Simulation summary

| compound | system | functional | shortest Pt-Pt distance within the cluster [Å] | shortest distance to a surface Cu atom [Å] | net Bader charge on the cluster [e] | net Hirshfeld spin moment on the cluster [μB] | adhesion energy against the free cluster frozen in this shape (positive if bound) [eV] |
|---|---|---|---|---|---|---|---|
| cluster of 5 Pt atoms on Cu(100) | lowest in energy among the heaped or upright isomers | r²SCAN+rVV10 | 2.54 | 2.43 | -1.53 | 0.0 | 13.78 |